First-principles data

At the HSE06 on r2SCAN geometries level, an O atom (bonded to 1 In, 1 Ga and 2 Zn; 3.33 Å from the defect) at an O vacancy holding one H (charge +1; as H on metal; the missing O was bonded to 2 In and 1 Zn; nearest metals Zn at 1.8 Å, In at 2.0 Å, In at 2.3 Å, In at 3.3 Å and Zn at 3.5 Å) in amorphous In-Ga-Zn-O (In:Ga:Zn = 2:1:3) (remark: such values missed their lab check; a learned potential made the glass) shows a C_Q(¹⁷O) of -1.44 MHz.
According to HISS, a molecule of N2 occupying an interstice in an amorphous oxide of In and Ga in the atomic ratio 3:1 (vs. gas-phase N2, Fermi level set to the CB edge) (remark: a learned potential made the glass; not checked against measurements; without dispersion) has a standard deviation of the defect formation energy over void-adjacent sites (q = 0) of 0.24 eV.
At the transition-state theory on optB88-vdW//r2SCAN+rVV10 level, the reaction N-H* + Si2Cl6 → N-Si(SiCl3)Cl2* + HCl on amorphous Si3N4, surface groups: 4.3 NH2/nm² + 4.3 NH/nm² (1.16 nm² surface unit cell, gas-phase pressure of 10 Pa) (remark: r2SCAN+rVV10 missed its lab check on sticking probabilities; its edge-sharing tetrahedra may be unusually reactive; one patch of a glass that a learned potential made; the adsorbed by-product has given its proton to another atom; the slab has a lower form) shows a lg(k_rev/s⁻¹), T = 250 °C of 6.0.
According to DFT-r2SCAN, Pt on Hf's site in HfZrO4 (Pc) (net spin 1 μB at charge -1 and 0 μB at charge -2, in a metastable form at charge -2) has a generalised configuration coordinate offset ΔQ between the -1 and -2 charge states of 3.92 amu^½ Å and a maximum atomic displacement between charge states -1 and -2 of 0.60 angstrom.
At the rev-vdW-DF2 level, COOH(ads) → CO(ads) + OH(ads) on Ir(211) (remark: not checked against measurements) shows an energy of reaction with all species adsorbed separately of -1.00 eV.
At the DD-r2SCAN level, the point defect Zr_La in hexagonal lanthanum(III) oxide (total magnetic moment 0 μB for q = +1 and 1 μB for q = 0, metastable configuration at q = +1) shows an E(+/0) - E_VBM of 5.25 eV and an E_CBM - E(+/0) of 0.78 eV.
According to HSE06 on r2SCAN+rVV10 geometries, magnesium- and zirconium-codoped wurtzite AlN, with 12.5% and 12.5% of cation sites occupied, respectively (no applied stress, one quasirandom Al36Mg6Zr6N48 supercell, single-domain homogeneous reversal by way of the h-BN-type structure) has a calculated band gap (at the transition state) of 2.57 eV.
At the optB88-vdW//rev-vdW-DF2 level, the reaction Zn(N(CH3)2)(C2H5)* → Zn(N(CH3)2)* + C2H5* on Mo(110) (remark: this method puts whole depositions too far uphill) shows an energy of reaction with all species adsorbed separately of -0.56 eV.
According to B2GP-PLYP-D3(BJ)//ωB97X-D3(BJ), the gas-phase dissociation InH(OMe)2 → InH(OMe) + OCH3 (remark: not checked against measurements) has a bond dissociation energy D_0 of 3.14 eV.
At the DFT-r2SCAN level, cleavage fracture on a (0001) plane decorated with Mg_Ru substitutional defects in hexagonal ruthenium metal (P63/mmc) (Mg coverage 3.95 atoms nm⁻² or 1 per 4 primitive 1×1 cells, no net cell charge, cleavage through a 2.13 Å interlayer gap) shows a rigid-body separation energy E_sep at a crack opening of 0.25 Å of 0.410 J/m2, a rigid-body separation energy E_sep at a crack opening of 0.45 Å of 1.041 J/m2, a rigid-body separation energy E_sep at a crack opening of 0.54 Å of 1.349 J/m2, a rigid-body separation energy E_sep at a crack opening of 0.65 Å of 1.724 J/m2, a rigid-body separation energy E_sep at a crack opening of 0.9 Å of 2.525 J/m2 and a rigid-body separation energy E_sep at a crack opening of 1.4 Å of 3.740 J/m2.
At the r2SCAN+rVV10 level, Hf(OMe)4 adsorbed on bare monoclinic WO3(001) (adsorbed as the whole molecule, 0.92 per square nanometre) (remark: not checked against measurements; partly dissociated, with a bond stretched by over 18%; counts from the monomer, though the vapour can be largely dimers) shows an electronic adsorption energy ΔE_ads, exothermic negative of -2.67 eV.
According to LAK on r2SCAN geometries, a Ga atom (bonded to 4 O; 2.76 Å from the defect) at interstitial H (charge -1; as H on metal; nearest metals Zn at 1.8 Å, Zn at 2.0 Å, Ga at 2.0 Å, Ga at 2.8 Å and Zn at 3.1 Å) in amorphous InGaZnO4 (cooled at 3 K/ps) (remark: such values missed their lab check; a learned potential made the glass; usually not the lowest form at this charge; the sign means little, as η is near 1) has a ⁷¹Ga quadrupole coupling constant (C_Q) of 24.3 MHz.
According to DFT-r2SCAN, an extra Mg atom in OSG (SiCOH) with a methyl group on every Si (charge state +2, averaged over the lowest-energy site in each cell) (remark: this method missed its lab check; the glass is a bond-switching model) has a d_NN of Mg of 2.02 angstrom.
According to DFT-PBEsol, polar orthorhombic (Pca21) ZrO2 with Mg on 3.12% of the cation sites and compensating vacancies on 1.56% of the O sites (stress-free, one quasi-random Zr31MgO63 cell, uniform polarization reversal with the polar and spacer layers swapping roles) (remark: the same calculation in r2SCAN+rVV10 missed its lab check; real films switch at far lower fields) has an E_c,int from the path's maximum slope, forward direction of 8.7 MV/cm and an intrinsic E_c from the steepest slope of the path (backward) of 6.9 MV/cm.
At the rev-vdW-DF2 level, Cu(acac)2 adsorbed on Al-terminated θ-CuAl2(001) precovered with 21.9 Cu per nm² (1.83 nm² cell, acac: acetylacetonate) (remark: the surface itself rearranges; the layer rearranges into a lower form than its reference; an adsorbed state may be short-lived; it may split as it lands; the layer is metastable) shows a shortest Cu-Cu bond length at the adsorbate/surface interface of 2.41 angstrom, a nearest-neighbour O_ads–Cu_surf distance of 1.99 angstrom, a nearest-neighbour C_ads–Cu_surf distance of 2.14 angstrom, a length of the longest C-C bond within the adsorbed species of 1.51 angstrom, a longest copper-oxygen bond length in the adsorbate of 2.11 angstrom and a longest carbon-oxygen bond length in the adsorbate of 1.29 angstrom.
At the r2SCAN+rVV10 level, one Ni atom on free-standing monolayer 1H-MoS2 with two S vacancies, one in each face and as close as they can be, at 2% biaxial tension (remark: this method missed its lab check; the top is a crossing of two electronic states) shows an energy at the penetration transition state, referenced to the free atom of -2.91 eV, an energy relative to bulk Ni at the transition state for passing through of 1.94 eV and a transition-state energy for passing through the sheet, relative to an adatom on the pristine sheet of 0.45 eV.
At the DFT-HSE06 level, V_O defect in amorphous In-Ga-Zn oxide, In/Ga/Zn = 2/1/1 (averaged over 3 sites with 2 In and 2 Zn around the O site) (remark: a learned potential made the glass; not checked against measurements; the RPA puts such levels lower in energy; some of its traps are shallow in r2SCAN, and may ionise in a larger cell) shows an E_CBM - E(2+/0) of -0.42 eV.
At the r2SCAN+rVV10 level, lithium- and gallium-codoped wurtzite ZnO, with 25% and 25% of cation sites occupied, respectively (zero stress, one Zn24Li12Ga12O48 special quasirandom structure (SQS)) shows a ρ of 5.028 g/cm³, an effective polar optical phonon frequency in the plane normal to c of 388 cm⁻¹ and an effective polar phonon frequency (∥ c) of 382 cm⁻¹.
According to rev-vdW-DF2, the reaction HI* + O* → OH* + I* on Co(0001) (remark: not checked against measurements) has an energy of reaction with all species adsorbed separately of -1.77 eV.
According to RPBE//r2SCAN+rVV10, the reaction AsH3(g) → AsH2* + H* (dissociative adsorption; AsH2 goes to the Ga atom and H to the As atom) at two bonded surface atoms (bare Ga and bare As) on clean GaAs(110) (1.35 nm² cell) (remark: r2SCAN+rVV10 missed its lab check on barriers) has an activation barrier from the adsorbed state of 1.17 eV, a saddle-point energy relative to the separated reactants of 1.14 eV and a ΔE‡_rev of 1.23 eV.
At the r2SCAN+rVV10 level, the etch step *AuCl2 + *Cl → AuCl3(g) (the Au is an adatom, and takes Cl from the terrace) on Au(111) whose terrace holds 0.9 Cl atoms per nm² (surface area of 1.16 nm² per cell) shows a zero-point contribution to ΔE_rxn to the separated products of -0.01 eV.
According to DFT-r2SCAN, the point defect H_i in bixbyite indium sesquioxide (charge +1, C1 symmetry, local vibrational mode: the highest of 4, mainly a stretch of O-H) (remark: rough, as the stretch pulls hard on its neighbours) has a harm. freq. of 3292 cm⁻¹, a harmonic vibrational frequency of the deuterated defect (H → D) of 2397 cm⁻¹ and a ¹⁸O-labelled mode wavenumber in the harmonic approximation (label replacing one ¹⁶O at 0.99 Å from the H of the defect) of 3281 cm⁻¹.
At the rev-vdW-DF2 level, the sublimation 1/2 Cu2(C8H17N2O)2(s) → CuC8H17N2O(g) (C8H17N2O has SMILES COC(=NC(C)C)[N-]C(C)C) (molecular crystal in the P-1 structure, primitive cell of 4 formula units) (remark: this method missed its lab check on differences between like compounds; this functional's sublimation energies depend on the pseudopotentials) shows a sublimation energy at 0 K without ZPE of 299.5 kJ mol⁻¹ and a sublimation enthalpy at 298 K, estimated as the static lattice energy magnitude minus 2RT of 294.5 kJ mol⁻¹.
At the DFT-r2SCAN level, an O atom (bonded to 2 In and 1 Zn at 1.91 to 2.15 Å) in a-In-Zn-O (cation ratio In:Zn = 2:1) (quenched, defect-free, sample ID 2) (remark: such values missed their lab check; a learned potential made the glass) shows a C_Q(¹⁷O) of 4.63 MHz and an asymmetry η_Q of the quadrupole coupling tensor of 0.38.
According to ωB97M-V without VV10//ωB97X-D3(BJ), gaseous MoO2Me (name: methyldioxomolybdenum) has a permanent dipole moment of 3.75 D.
According to r2SCAN+rVV10, wz-GaN with a cation-site Lu concentration of 8.33% (no applied stress, one quasirandom Ga44Lu4N48 supercell, single-domain homogeneous reversal by way of the h-BN-type structure) has a volume per cation at the transition state of 22.84 Å^3, a c/a ratio at the transition state of 1.397 and a calculated band gap (at the transition state) of 1.78 eV.
At the harmonic transition-state theory on r2SCAN+rVV10//rev-vdW-DF2 level, the reaction SiH3SiH* → SiH3* + SiH* on Ru/Si-terminated CsCl-type RuSi(110) (remark: the same calculation in rev-vdW-DF2 missed its lab check on barriers) shows a base-10 logarithm of the per-site reverse rate constant in s⁻¹ at 300 °C and unit coverages of 8.0.
At the a collision-limit estimate on r2SCAN-D4//PBE0-D3(BJ) level, the gas-phase reaction Sc(SiH3)3 → Sc(SiH3)2 + SiH3 (remark: not checked against measurements) shows an upper bound on log10(k∞/s⁻¹) at 200 °C of -5.7, an upper bound on log10(k∞/s⁻¹) at 300 °C of -1.7 and an upper bound on log10(k∞/s⁻¹) at 400 °C of 1.0.
At the transition-state theory on ωB97M-V//PBE0-D3(BJ) level, the gas-phase reaction AlCl3 + HF → AlFCl2 + HCl (remark: not checked against measurements; the saddle lies below the separated products; the reactants first form a complex; the barrier from the reactants' complex may be much higher) shows a log10 of the reaction frequency per molecule (s⁻¹) in 100 Pa of co-reactant at 300 °C of 6.7 and a log10 of the reaction frequency per molecule (s⁻¹) in 100 Pa of co-reactant at 400 °C of 6.2.
According to PBE0-D3(BJ)//ωB97X-D3(BJ), the gas-phase dissociative electron attachment e⁻ + TaCl4(OAc) → TaCl3(OAc)⁻ + Cl (remark: not checked against measurements; a ground state's spin is unsure) has a thermochemical threshold at 0 K of 2.38 eV.
According to scalar-relativistic ωB97M-V, the N–Zr pair (neutral atoms, isolated) (b = 0 trajectory on the lowest electronic state found, as a function of relative translational energy) (remark: not checked against measurements) has an apsis of the collision at 1 eV of 1.289 angstrom, an apsis of the collision at 3 eV of 1.252 angstrom, an apsis of the collision at 10 eV of 1.160 angstrom, an apsis of the collision at 30 eV of 1.021 angstrom, an apsis of the collision at 100 eV of 0.826 angstrom and an apsis of the collision at 300 eV of 0.626 angstrom.
According to PBEsol on HSE06 geometries, the point defect Fe_Ti in anatase titania (I41/amd) (charge -1, spin 5/2, about D2d symmetry, nucleus: O with 2 Ti at 1.88 to 1.95 Å and 1 Fe at 1.98 Å, 1.98 Å from the atom with the most spin, mean of 4 alike) has a ¹⁷O isotropic hyperfine coupling constant of -13.5 MHz, an anisotropic part b of the ¹⁷O hyperfine interaction (A∥ = a_iso + 2b) of -1.85 MHz, a ¹⁷O quadrupolar coupling constant C_Q of -1.47 MHz and a net spin within the atom's Voronoi cell of 0.116 electrons.